| Crystal | Case | Theory | Remark | Harmonic freq. (intensity-weighted avg.) [1/cm] |
|---|---|---|---|---|
| low-cristobalite SiO2(101) (single-silanol coverage: 4.9 nm⁻²) | band of the rock of CH3 bonded to Si (mixed with the antisymmetric Si-C stretch of CH3 bonded to Si; the 2nd highest in wavenumber of 3 such; 2 modes per cell) at the reacting site before the step O-SiMe3* + SiCl4 → O-SiCl3* + SiMe3Cl (earlier: SiMe3(NMe2) binds at O-H and loses NMe2 as HNMe2), cell area 1.6 nm² | rev-vdW-DF2 | such values missed their lab check in r2SCAN+rVV10 | 748 |